DFT results

* rutile TiO2 with 5 Sn for Ti in 8 formula units, one quasi-random cell, stress-free, space group Imm2: HSE06 on r2SCAN+rVV10 geometries (remark: not checked against measurements) calculated VBM–CBM gap 3.70 eV
* polar orthorhombic (Pca21) ZrO2 with La on 3.12% of the cation sites, Gd on 3.12% of the cation sites and compensating vacancies on 1.56% of the O sites, stress-free, one quasi-random Zr30LaGdO63 cell, uniform polarization reversal with oxygen crossing the cation planes, through Pbcm: HSE06 on r2SCAN+rVV10 geometries (remark: 4f levels left out) calculated VBM–CBM gap (at the transition state) 4.82 eV
* calcium and titanium co-doped AlN, hexagonal BN-like polymorph with planarity enforced, 16.7% and 16.7% of cation sites respectively, fully relaxed Al₃₂Ca₈Ti₈N₄₈ supercell, one special quasi-random structure: HSE06 on r2SCAN+rVV10 geometries (remark: this method missed its lab check) calculated VBM–CBM gap (counting any defect levels) 1.52 eV
* anatase TiO₂:Dy (2 Dy replacing Ti, 1 O vacancy, 8-formula-unit cell), stress-free P1 structure, lowest-energy arrangement identified: r2SCAN+rVV10 (remark: not checked against measurements; the anatase cell is probably only metastable; the anatase cell is partly reconstructed; 4f levels left out) calculated VBM–CBM gap 3.23 eV
* bilayer α-In₂Se₃ with AbBcA BaCcB stacking (tetrahedral sides facing away from each other), atomic planes listed from the bottom, A/B/C for anions and a/b/c for cations: HSE06 on r2SCAN+rVV10 geometries (remark: not checked against measurements; a layer's own planes slip at some shifts, so it may keep its form only by symmetry) calculated VBM–CBM gap 1.37 eV
* SnS-type phase of monolayer SnS, -2% uniaxial zigzag strain, no in-plane Poisson relaxation, optimization started from the polar phase: HSE06 on r2SCAN+rVV10 geometries (remark: not checked against measurements) calculated VBM–CBM gap 2.06 eV
* polar orthorhombic ZrO₂ (space group 29) with cation-site Y at 12.5% and compensating O vacancies on 3.12% of the O sublattice, (001) film, +2% biaxial strain, one Zr₂₈Y₄O₆₂ SQS: DFT (LDA) (remark: not checked against measurements; a more distorted form of the stress-free polar phase is lower) calculated VBM–CBM gap (counting any defect levels) 3.38 eV
* wurtzite-structure AlN containing 12.5 at.% calcium and 12.5 at.% titanium relative to total cations, zero external stress, single Al₃₆Ca₆Ti₆N₄₈ SQS cell, lowest-lying free (unconstrained) switching path found, 48-f.u. cell: HSE06 on r2SCAN+rVV10 geometries calculated VBM–CBM gap (at the transition state) 2.43 eV